Simulation summary

[DFT-r2SCAN] LiAlH4 [Pnma] (remark: the crystal is unstable): mean energy to give off all its H2 = 0.32 eV per molecule
[r²SCAN+U] CoWBO6 [Pna21]: theoretical least direct gap = 2.46 eV
[DFT-r2SCAN] Sr2ZnSiS5 [P4/nmm]: formation energy = -1.4 eV/atom
[r²SCAN+rVV10] Ga2C2ON4 [P1]: volume = 15 Å³/atom
[r²SCAN+rVV10] Ga2TeF4 [P2_1/m]: formation energy = -2.2 eV/atom
[DFT-r2SCAN] TiWN3 [Pnma]: formation energy = -0.9 eV/atom
[DFT-r2SCAN] LuNbO3 [Pbca]: net magnetic moment = 0.0 μB/atom
[DFT-r2SCAN] Ti2FeCo2Sb3 [P3m1]: shear modulus = 58 GPa, Young's modulus = 148 GPa
[DFT-r2SCAN] MnTc3O8 [C222]: formation energy = -1.6 eV/atom
[DFT-r2SCAN] ZrNb5C6 [C2/m]: formation energy = -0.7 eV/atom
[DFT-r2SCAN] Nb6Mn6ZnGaSi4 (121) [Pmm2]: surface energy = 2.2 J/m2
[DFT-r2SCAN] Co2Si3O8 [I212121]: largest atomic moment = 2.37 μB, magnetisation = 0.00 T, lead of parallel spins over the best other order = -74 meV per magnetic atom
[r²SCAN+rVV10] Nb3S4 [Pnnm]: bulk modulus = 123 GPa
[DFT-PBEsol] HfOs3B [Pm-3m]: volume = 14 Å³/atom
[r²SCAN+rVV10] Pr2B4O8ICl [P-1] (remark: 4f moments left out): net magnetic moment = 0.0 μB/atom
[r²SCAN+rVV10] Cr2WSe5 [P-3]: formation energy = -0.7 eV/atom
[r²SCAN+rVV10] AgCuSF6 [Cmcm]: formation energy = -1.4 eV/atom
[r²SCAN+DMFT at 600 K with U = 7.1 eV and a fixed double counting] Fe5SiB2 [I4/mcm], u: 7.1, double counting: fixed, bands: r2scan, kelvin: 600: magnetic ions' share of the states at the poorer edge of the gap by DMFT, taken as 0 if there is no gap or a wide band sets it = 0.00 %
[DFT-r2SCAN] CaIn2TiO6 [R3]: formation energy = -2.6 eV/atom
[r²SCAN+rVV10] MgNi4S5 [P-6m2]: theoretical band gap = 0.7 eV
[r²SCAN+U] Mg3Mo2O6 [C2/c]: theoretical least direct gap = 4.06 eV
[r²SCAN+U] Ga2CrO5 [C2/m]: volume = 10 Å³/atom
[DFT-r2SCAN] Cr3Ir4MoO20 [P1]: bulk modulus = 162 GPa
[r²SCAN+U] Pb2Mo2O(P2O7)2 [P-1]: net magnetic moment = 0.0 μB/atom
[DFT-PBEsol] HfTi4Cu8Al3 [Pm-3m]: shear modulus = 55 GPa, Young's modulus = 146 GPa
[the RPA on the rivals' mixture (on r²SCAN's orbitals)] TiTa2Si2N6 [R-3m]: energy above the rivals' mixture by the RPA = 48 meV per atom
[DFT-r2SCAN] NbV2C2 [R-3m], (01-18) surface: work function = 3.8 eV
[r²SCAN+U+rVV10] YBiCoO6 [P-1]: volume = 13 Å³/atom
[DFT-PBEsol] Ti3Mn6Al2Si2 [R-3m] (remark: the magnetic order is undecided): net magnetic moment = 0.3 μB/atom
[DFT-r2SCAN] Al4SiC4 [P6_3mc]: formation energy = -0.1 eV/atom
[DFT-r2SCAN] ZrFe4Si2 [Pnnm]: shear modulus = 75 GPa, Young's modulus = 193 GPa
[DFT-HSE06] Cu4PdO5 [P4_2/m]: formation energy = -0.7 eV/atom